Computed values

rev-vdW-DF2 predicts that HCl_ads on tungsten (110) has a smallest bond length between Cl of the adsorbate and W of the surface of 2.69 Å and a Cl–H bond length in the adsorbate of 1.31 Å.